{"formula": "TiNb2Mo3 (110)", "sg": "P4/mmm, #123", "case": "film thickness 6.7 Å", "xc": "HSE03", "remark": "doubtful: it includes the strain energy of another functional's geometry", "E_surf [J/m2]": 2.67}
{"formula": "Cd3STe2 (100)", "sg": "Imm2, #44", "case": "film thickness 11.1 Å", "xc": "GGA-PBEsol", "E_surf [J/m2]": 0.29}
{"formula": "Ag2HgSnS3Te (010)", "sg": "Cm, #8", "case": "film thickness 12.3 Å", "xc": "HISS", "remark": "doubtful: it includes the strain energy of another functional's geometry", "E_surf [J/m2]": 0.28}
{"formula": "CsSrBi (100)", "sg": "P4/nmm, #129", "case": "film thickness 11.4 Å", "xc": "MACE-MPA-0+D3(BJ) (machine-learned potential)", "E_surf [J/m2]": 0.40}
{"formula": "WCr3Al2C2 (11-20)", "sg": "P3m1, #156", "case": "film thickness 5.7 Å", "xc": "HSE", "remark": "doubtful: it includes the strain energy of another functional's geometry", "E_surf [J/m2]": 1.63}
{"formula": "Ag4CuIn (11-20)", "sg": "P3m1, #156", "case": "film thickness 5.9 Å", "xc": "GGA-PBEsol", "E_surf [J/m2]": 0.93}
{"formula": "IrPtSi (110)", "sg": "F-43m, #216", "case": "film thickness 11.9 Å", "xc": "HSE", "remark": "doubtful: it includes the strain energy of another functional's geometry", "E_surf [J/m2]": 2.26}
{"formula": "Pb6STe5", "sg": "P-3m1", "case": "(10-10) surface, 3.9 Å film", "xc": "vdW-DF-cx", "remark": "doubtful: it includes the strain energy of another functional's geometry", "E_surf [J/m2]": 0.57}
{"formula": "TaAu5", "sg": "P4/mmm", "case": "(110) surface, 8.2 Å film", "xc": "PET-OMAD-S (machine-learned potential)", "E_surf [J/m2]": 1.48}
{"formula": "Ba2LaRh", "sg": "P4/nmm", "case": "(100) surface, 6.1 Å film", "xc": "GGA-PBEsol", "E_surf [J/m2]": 0.63}
{"formula": "Sc3Au2Cu (110)", "sg": "P4/mmm, #123", "case": "film thickness 7.0 Å", "xc": "SevenNet-0 (machine-learned potential)", "E_surf [J/m2]": 0.88}
{"formula": "BaSr2Pd2 (100)", "sg": "Cmc2_1, #36", "case": "film thickness 4.5 Å", "xc": "r²SCAN", "E_surf [J/m2]": 0.53}
{"formula": "Ba6PtNi (10-10)", "sg": "P-31c, #163", "case": "film thickness 13.2 Å", "xc": "r2SCAN+rVV10", "remark": "doubtful: it includes the strain energy of another functional's geometry", "E_surf [J/m2]": 0.48}
{"formula": "YNi4As2 (001)", "sg": "P4_2/mnm, #136", "case": "film thickness 3.7 Å", "xc": "MACE-MPA-0 (machine-learned potential)", "E_surf [J/m2]": 1.35}
{"formula": "V4Rh4Co", "sg": "I4/mmm", "case": "(001) surface, 5.5 Å film", "xc": "GGA-PBEsol", "E_surf [J/m2]": 3.04}
{"formula": "Y6C2N", "sg": "C2/m", "case": "(010) surface, 3.5 Å film", "xc": "PET-MAD-S 1.6 (machine-learned potential)", "E_surf [J/m2]": 1.06}
{"formula": "SrRhF6 (11-20)", "sg": "R-3m, #166", "case": "film thickness 3.6 Å", "xc": "r²SCAN", "E_surf [J/m2]": 0.23}
{"formula": "cubic calcium hexafluorozirconate (001)", "sg": "Fm-3m, #225", "case": "film thickness 12.8 Å", "xc": "HSE", "E_surf [J/m2]": 0.32}
{"formula": "hexagonal ZrO", "sg": "P-62m", "case": "(10-11) surface, 7.8 Å film", "xc": "GGA-PBEsol", "E_surf [J/m2]": 1.73}
{"formula": "MgZrAg (101)", "sg": "P4/nmm, #129", "case": "film thickness 12.6 Å", "xc": "HSE12", "remark": "doubtful: it includes the strain energy of another functional's geometry", "E_surf [J/m2]": 1.51}
{"formula": "Mg4YPt5 (101)", "sg": "P4/mmm, #123", "case": "film thickness 9.8 Å", "xc": "mBEEF", "remark": "doubtful: it includes the strain energy of another functional's geometry", "E_surf [J/m2]": 1.59}
{"formula": "Ag2HgSiS3Te (010)", "sg": "Cm, #8", "case": "film thickness 4.0 Å", "xc": "GGA-PBEsol", "E_surf [J/m2]": 0.33}
{"formula": "LaAg2Zn (10-10)", "sg": "R-3m, #166", "case": "film thickness 7.9 Å", "xc": "LDA", "remark": "doubtful: it includes the strain energy of another functional's geometry", "E_surf [J/m2]": 1.05}
{"formula": "Fr4OCl2", "sg": "I4/mmm", "case": "(100) surface, 5.8 Å film", "xc": "GGA-PBEsol", "E_surf [J/m2]": 0.05}
{"formula": "HfNiGe2 (100)", "sg": "P4/nmm, #129", "case": "film thickness 9.5 Å", "xc": "HSE", "remark": "doubtful: it includes the strain energy of another functional's geometry", "E_surf [J/m2]": 1.78}
{"formula": "TaSnSe2 (11-20)", "sg": "P-6m2, #187", "case": "film thickness 8.5 Å", "xc": "r²SCAN", "E_surf [J/m2]": 0.84}
{"formula": "In6Ga2Bi (010)", "sg": "C2/m, #12", "case": "film thickness 7.0 Å", "xc": "LDA", "remark": "doubtful: it includes the strain energy of another functional's geometry", "E_surf [J/m2]": 0.49}
{"formula": "CaTl2Br4", "sg": "C2/m", "case": "(001) surface, 15.8 Å film", "xc": "r2SCAN+SOC", "remark": "doubtful: it includes the strain energy of another functional's geometry", "E_surf [J/m2]": 0.08}
{"formula": "K2NaNbSe4", "sg": "I-42m", "case": "(100) surface, 8.0 Å film", "xc": "PET-OMat-S+D3(BJ) (machine-learned potential)", "remark": "doubtful: the cells may differ in a second way, such as a distortion that only some of them made, so their differences needn't come from the stated change", "E_surf [J/m2]": 0.32}
{"formula": "Mg2NbIr (110)", "sg": "F-43m, #216", "case": "film thickness 18.0 Å", "xc": "r²SCAN", "E_surf [J/m2]": 1.74}
{"formula": "V4MoMn5 (110)", "sg": "P4/mmm, #123", "case": "film thickness 4.0 Å", "xc": "r2SCAN+rVV10", "remark": "doubtful: it includes the strain energy of another functional's geometry", "E_surf [J/m2]": 3.48}
{"formula": "CaAgSb (010)", "sg": "Pnma, #62", "case": "film thickness 9.1 Å", "xc": "PET-MAD-S 1.6 (machine-learned potential)", "E_surf [J/m2]": 0.85}